DFT results

[Ga(C10H12N2O8)(OH)]2− in water, distorted octahedral, singlet, ligand bound by 2 amine N and 3 carboxyl O; ligand, in any protonation state: ethylenediaminetetraacetate by B3LYP-D4/C-PCM with no outer waters → shortest Ga–O bond distance to the ligand's carboxyl O 1.992 Å, longest bonded Ga–O(carboxy) distance 2.019 Å, d_min(Ga–Namine) 2.176 Å, longest gallium–amine N bond length 2.206 Å, Ga–OH distance 1.873 Å